DFT results

Q: What does strained cells' levels (r²SCAN, without spin-orbit coupling) give for monoclinic AuGaTeS (Cc)?
A: The electrons' deformation potential is 1.1 eV.

Q: What does Boltzmann equation in PET-MAD, on a structure that the potential relaxed and DFT didn't give for rhombohedral CaPtF$_6$ (R$\bar{3}$) (temperature: 300)?
A: The mean width of the phonons, as a share of their frequency, at 300 K by the Boltzmann equation in a learned potential is 9.25 %.